Computed values

At the r2SCAN+rVV10 level, Ca3SbBO3 (space group P6_3/mmc) shows a lattice thermal conductivity along the a axis at 300 K from the Boltzmann transport equation with r2SCAN of 2.80 W m⁻¹ K⁻¹, a κ_L along b at 300 K (r2SCAN, phonon BTE) of 2.80 W m⁻¹ K⁻¹, a κ_ph ∥ c (300 K, BTE, r2SCAN) of 3.49 W m⁻¹ K⁻¹, a cutoff MFP giving half of the total lattice thermal conductivity at 300 K by the BTE with the r2SCAN meta-GGA of 22.0 nm, an isotopically pure average lattice thermal conductivity at 300 K (r2SCAN, BTE) of 3.08 W m⁻¹ K⁻¹ and a four-phonon scattering rate of heat-carrying phonons normalized to their total rate at 300 K (Boltzmann equation, r2SCAN functional) of 11.5 %.
According to r2SCAN+rVV10, ZnIn4P4S (space group R3m) has a lattice thermal conductivity along the a axis at 300 K from the Boltzmann transport equation with r2SCAN of 11.58 W m⁻¹ K⁻¹, a κ_L along b at 300 K (r2SCAN, phonon BTE) of 11.58 W m⁻¹ K⁻¹, a κ_ph ∥ c (300 K, BTE, r2SCAN) of 12.68 W m⁻¹ K⁻¹, a cutoff MFP giving half of the total lattice thermal conductivity at 300 K by the BTE with the r2SCAN meta-GGA of 176.4 nm, an isotopically pure average lattice thermal conductivity at 300 K (r2SCAN, BTE) of 12.05 W m⁻¹ K⁻¹ and a four-phonon scattering rate of heat-carrying phonons normalized to their total rate at 300 K (Boltzmann equation, r2SCAN functional) of 17.0 %.
According to r2SCAN+rVV10, Ba2Ca2P2O (space group I4/mmm) has a lattice thermal conductivity along the a axis at 300 K from the Boltzmann transport equation with r2SCAN of 5.30 W m⁻¹ K⁻¹, a κ_L along b at 300 K (r2SCAN, phonon BTE) of 5.30 W m⁻¹ K⁻¹, a κ_ph ∥ c (300 K, BTE, r2SCAN) of 3.00 W m⁻¹ K⁻¹, a cutoff MFP giving half of the total lattice thermal conductivity at 300 K by the BTE with the r2SCAN meta-GGA of 59.9 nm, an isotopically pure average lattice thermal conductivity at 300 K (r2SCAN, BTE) of 4.57 W m⁻¹ K⁻¹ and a four-phonon scattering rate of heat-carrying phonons normalized to their total rate at 300 K (Boltzmann equation, r2SCAN functional) of 9.0 %.
At the r²SCAN level, α-Eu2GeS4 (remark: without scattering by spins) shows a lattice thermal conductivity along the a axis at 300 K from the Boltzmann transport equation with r2SCAN of 1.29 W m⁻¹ K⁻¹, a κ_L along b at 300 K (r2SCAN, phonon BTE) of 1.16 W m⁻¹ K⁻¹, a κ_ph ∥ c (300 K, BTE, r2SCAN) of 1.45 W m⁻¹ K⁻¹, an isotopically pure average lattice thermal conductivity at 300 K (r2SCAN, BTE) of 1.29 W m⁻¹ K⁻¹ and a max. principal κ_L (300 K, BTE, r2SCAN) of 1.46 W m⁻¹ K⁻¹.
At the r²SCAN level, HgIn4P4S (space group R3m) shows a lattice thermal conductivity along the a axis at 300 K from the Boltzmann transport equation with r2SCAN of 5.98 W m⁻¹ K⁻¹, a κ_L along b at 300 K (r2SCAN, phonon BTE) of 5.98 W m⁻¹ K⁻¹, a κ_ph ∥ c (300 K, BTE, r2SCAN) of 1.54 W m⁻¹ K⁻¹, a cutoff MFP giving half of the total lattice thermal conductivity at 300 K by the BTE with the r2SCAN meta-GGA of 26.3 nm, an isotopically pure average lattice thermal conductivity at 300 K (r2SCAN, BTE) of 4.51 W m⁻¹ K⁻¹ and a four-phonon scattering rate of heat-carrying phonons normalized to their total rate at 300 K (Boltzmann equation, r2SCAN functional) of 26.4 %.
At the r2SCAN+rVV10 level, GdBiTe3 (space group R3m) (remark: without scattering by spins) shows a lattice thermal conductivity along the a axis at 300 K from the Boltzmann transport equation with r2SCAN of 2.61 W m⁻¹ K⁻¹, a κ_L along b at 300 K (r2SCAN, phonon BTE) of 2.61 W m⁻¹ K⁻¹, a κ_ph ∥ c (300 K, BTE, r2SCAN) of 0.91 W m⁻¹ K⁻¹ and a largest principal value of the lattice thermal conductivity tensor at 300 K from r²SCAN with van der Waals interactions of 2.6 W m⁻¹ K⁻¹.
According to r²SCAN, CdAs2 (space group I4_122) has a lattice thermal conductivity along the a axis at 300 K from the Boltzmann transport equation with r2SCAN of 2.66 W m⁻¹ K⁻¹, a κ_L along b at 300 K (r2SCAN, phonon BTE) of 2.66 W m⁻¹ K⁻¹, a κ_ph ∥ c (300 K, BTE, r2SCAN) of 4.97 W m⁻¹ K⁻¹, a cutoff MFP giving half of the total lattice thermal conductivity at 300 K by the BTE with the r2SCAN meta-GGA of 61.1 nm, an isotopically pure average lattice thermal conductivity at 300 K (r2SCAN, BTE) of 3.45 W m⁻¹ K⁻¹ and a four-phonon scattering rate of heat-carrying phonons normalized to their total rate at 300 K (Boltzmann equation, r2SCAN functional) of 9.6 %.
At the r²SCAN level, CaTi2SnO6 (space group Amm2) shows a lattice thermal conductivity along the a axis at 300 K from the Boltzmann transport equation with r2SCAN of 6.79 W m⁻¹ K⁻¹, a κ_L along b at 300 K (r2SCAN, phonon BTE) of 5.46 W m⁻¹ K⁻¹, a κ_ph ∥ c (300 K, BTE, r2SCAN) of 3.36 W m⁻¹ K⁻¹, a cutoff MFP giving half of the total lattice thermal conductivity at 300 K by the BTE with the r2SCAN meta-GGA of 21.5 nm, an isotopically pure average lattice thermal conductivity at 300 K (r2SCAN, BTE) of 5.25 W m⁻¹ K⁻¹ and a four-phonon scattering rate of heat-carrying phonons normalized to their total rate at 300 K (Boltzmann equation, r2SCAN functional) of 5.5 %.